Simulation summary

Sr2MgMoO6 (P21/c) / r2SCAN / Sr RMS displacement per axis at 0 K: 0.042 Å / Mg RMS displacement per axis at 0 K: 0.047 Å / Mo RMS displacement per axis at 0 K: 0.031 Å / O RMS displacement per axis at 0 K: 0.060 Å
CuZrNS (R-3m) / r2SCAN / Cu RMS displacement per axis at 0 K: 0.052 Å / Zr RMS displacement per axis at 0 K: 0.033 Å / N RMS displacement per axis at 0 K: 0.051 Å / S RMS displacement per axis at 0 K: 0.049 Å
chalcopyrite BeSiN₂ / r2SCAN / Be RMS displacement per axis at 0 K: 0.057 Å / Si RMS displacement per axis at 0 K: 0.037 Å / N RMS displacement per axis at 0 K: 0.045 Å
Ca₃Fe₂Si₃O₁₂ (Ia3̄d, cubic) / r²SCAN+U / Ca RMS displacement per axis at 0 K: 0.045 Å / Fe RMS displacement per axis at 0 K: 0.038 Å / Si RMS displacement per axis at 0 K: 0.039 Å / O RMS displacement per axis at 0 K: 0.052 Å
BaLaCuTe₃ (P2₁/m, monoclinic) / r²SCAN+rVV10 / Ba RMS displacement per axis at 0 K: 0.042 Å / La RMS displacement per axis at 0 K: 0.038 Å / Cu RMS displacement per axis at 0 K: 0.065 Å / Te RMS displacement per axis at 0 K: 0.042 Å
Ca₅Al₂Si₂N₈ (Pbcn, orthorhombic) / r2SCAN / Ca RMS displacement per axis at 0 K: 0.048 Å / Al RMS displacement per axis at 0 K: 0.042 Å / Si RMS displacement per axis at 0 K: 0.040 Å / N RMS displacement per axis at 0 K: 0.055 Å
β1-NiZn / r2SCAN / Ni RMS displacement per axis at 0 K: 0.042 Å / Zn RMS displacement per axis at 0 K: 0.040 Å
YP₅ (P2₁/m, monoclinic) / r2SCAN / Y RMS displacement per axis at 0 K: 0.039 Å / P RMS displacement per axis at 0 K: 0.049 Å
Sr₈V₆O₁₉ (C2, monoclinic) / r²SCAN+U / Sr RMS displacement per axis at 0 K: 0.040 Å / V RMS displacement per axis at 0 K: 0.036 Å / O RMS displacement per axis at 0 K: 0.060 Å
LuWO₄ (P2/c, monoclinic) / r²SCAN+U / Lu RMS displacement per axis at 0 K: 0.029 Å / W RMS displacement per axis at 0 K: 0.026 Å / O RMS displacement per axis at 0 K: 0.054 Å
CaSnO₃ (R3̄, rhombohedral) / r2SCAN / Ca RMS displacement per axis at 0 K: 0.046 Å / Sn RMS displacement per axis at 0 K: 0.031 Å / O RMS displacement per axis at 0 K: 0.055 Å
Cs₃AsO₄ (Pnma, orthorhombic) / r2SCAN / Cs RMS displacement per axis at 0 K: 0.048 Å / As RMS displacement per axis at 0 K: 0.042 Å / O RMS displacement per axis at 0 K: 0.076 Å
α-YSF (P4/nmm, tetragonal) / r2SCAN / Y RMS displacement per axis at 0 K: 0.037 Å / S RMS displacement per axis at 0 K: 0.047 Å / F RMS displacement per axis at 0 K: 0.060 Å
PrEr3S6 (P21/m) / r2SCAN / Pr RMS displacement per axis at 0 K: 0.035 Å / Er RMS displacement per axis at 0 K: 0.034 Å / S RMS displacement per axis at 0 K: 0.050 Å
MgHgO₂ (C2/c, monoclinic) / r2SCAN / Mg RMS displacement per axis at 0 K: 0.052 Å / Hg RMS displacement per axis at 0 K: 0.032 Å / O RMS displacement per axis at 0 K: 0.056 Å
orthorhombic MgGeN₂ / r2SCAN / Mg RMS displacement per axis at 0 K: 0.049 Å / Ge RMS displacement per axis at 0 K: 0.033 Å / N RMS displacement per axis at 0 K: 0.050 Å